Relaxed structures from a DFT study of the aqueous half-reaction [Cu(H2PO4)2(H2O)3] + e⁻ ⇌ [Cu(H2PO4)2(H2O)]⁻ + 2 H2O; ligand, in any protonation state: phosphate

They can include metastable forms and fragments. Learned potentials proposed many of the starting structures.

A dissolved species (1 Cu, 6 H, 9 O and 2 P atoms, charge -1, singlet), relaxed in B3LYP-D4 in a continuum of water:
18
pbc="F F F"
Cu 0.313 -1.314 0.597
O 1.615 0.091 1.147
P 1.266 1.503 0.709
O -0.088 2.015 1.111
O 2.349 2.514 1.31
O 1.48 1.652 -0.862
O -1.329 -1.33 -0.547
P -1.638 -0.024 -1.258
O -2.915 -0.235 -2.198
O -2.152 1.058 -0.208
O -0.547 0.548 -2.118
O 0.68 -3.241 1.43
H 0.394 -3.98 0.869
H 0.733 1.234 -1.399
H 1.612 -3.425 1.63
H -3.64 -0.735 -1.786
H 3.27 2.211 1.235
H -1.402 1.456 0.339

A dissolved species (1 Cu, 4 H, 8 O and 2 P atoms, charge -1, singlet), relaxed in B3LYP-D4 in a continuum of water:
15
pbc="F F F"
Cu -1.184 1.332 -0.512
O -2.656 -2.373 -2.048
P -1.664 -1.347 -1.632
O -2.182 0.084 -1.509
O -0.446 -1.219 -2.68
O -0.994 -1.824 -0.268
O 0.827 1.082 2.884
P 1.03 1.071 1.297
O 0.1 2.091 0.656
O 2.489 1.674 1.044
O 0.923 -0.353 0.861
H -0.024 -2.069 -2.895
H -0.281 -1.24 0.127
H 0.846 1.966 3.289
H 3.215 1.124 1.386

A dissolved species with 12 outer waters (1 Cu, 30 H, 21 O and 2 P atoms, charge -1, singlet), relaxed in B3LYP-D4 in a continuum of water:
54
pbc="F F F"
Cu 0.683 -1.456 -0.587
O 2.105 -0.042 -1.058
P 1.587 1.38 -1.212
O 0.543 1.766 -0.185
O 2.784 2.402 -1.245
O 1.006 1.595 -2.68
O -1.247 -1.317 -1.13
P -1.923 -0.1 -1.744
O -3.463 -0.382 -1.921
O -1.903 1.11 -0.702
O -1.329 0.354 -3.054
O 1.399 -2.82 0.769
H 0.737 -3.491 1.075
H 0.144 1.109 -2.863
H 2.257 -3.252 0.533
H -3.925 -0.616 -1.044
H 3.519 2.257 -0.557
H -0.967 1.427 -0.472
O -4.506 -0.852 0.443
H -4.525 0.085 0.742
H -3.729 -1.223 0.92
O -2.457 2.611 -4.134
H -2.52 2.491 -5.093
H -2.085 1.76 -3.793
O 3.961 -3.38 0.099
H 4.492 -3.907 0.714
H 4.157 -2.44 0.327
O -0.259 4.148 -3.311
H 0.312 3.405 -3.045
H -1.068 3.694 -3.64
O 2.153 -1.096 2.744
H 1.856 -1.823 2.143
H 2.317 -1.51 3.604
O 4.661 2.005 0.512
H 4.587 1.028 0.666
H 5.543 2.142 0.133
O -2.009 -1.751 1.447
H -1.788 -1.699 0.486
H -1.442 -1.036 1.816
O -0.166 0.303 2.116
H 0.646 -0.126 2.467
H 0.132 0.799 1.321
O 4.056 -0.649 0.723
H 3.356 -0.451 0.049
H 3.544 -0.739 1.557
O -0.695 -4.158 1.783
H -1.153 -4.803 1.224
H -1.239 -3.332 1.722
O -3.904 1.781 1.078
H -3.207 1.671 0.392
H -4.39 2.584 0.836
O -2.268 1.631 3.391
H -2.883 1.734 2.635
H -1.488 1.178 3.002

A dissolved species with 12 outer waters (1 Cu, 32 H, 22 O and 2 P atoms, charge -1, singlet), relaxed in B3LYP-D4 in a continuum of water:
57
pbc="F F F"
Cu -0.434 -0.624 1.48
O 0.859 0.973 1.383
P 0.616 2.361 0.823
O -0.583 3.077 1.391
O 1.912 3.247 1.015
O 0.482 2.293 -0.77
O -2.313 -0.505 0.764
P -2.623 0.614 -0.222
O -4.055 0.408 -0.839
O -2.833 1.991 0.531
O -1.565 0.761 -1.305
O 0.551 -2.308 2.146
H -0.026 -3.111 2.042
H -0.311 1.739 -1.06
H 1.289 -2.406 1.485
H -4.326 -0.546 -1.066
H 2.778 2.766 0.746
H -1.994 2.425 0.885
O 0.725 -1.071 -1.495
H 0.277 -1.837 -1.917
H -0.003 -0.439 -1.33
O -1.021 -2.919 -2.588
H -0.905 -3.643 -3.222
H -1.457 -2.177 -3.083
O -2.126 -0.657 -3.594
H -1.629 -0.275 -4.332
H -1.912 -0.087 -2.816
O -1.152 -4.36 1.747
H -1.659 -3.985 0.983
H -0.727 -5.16 1.405
O -2.49 -3.057 -0.261
H -1.931 -3.077 -1.074
H -2.36 -2.153 0.116
O 2.533 -2.133 0.322
H 1.933 -1.695 -0.325
H 2.923 -1.396 0.848
O 3.25 -0.074 2.067
H 3.092 -0.575 2.898
H 2.377 0.347 1.87
O -0.961 5.654 0.354
H -0.907 4.749 0.733
H -0.03 5.841 0.111
O 1.841 5.826 -0.148
H 1.941 4.926 0.229
H 2.067 5.726 -1.085
O 4.025 1.934 0.281
H 4.05 1.223 0.953
H 3.666 1.495 -0.529
O 2.674 0.968 -1.941
H 1.951 1.576 -1.682
H 2.23 0.098 -1.879
O -4.742 -2.027 -1.421
H -5.549 -2.29 -0.952
H -4.011 -2.549 -1.002
O 2.251 -1.583 4.218
H 2.756 -2.351 4.524
H 1.587 -1.947 3.588
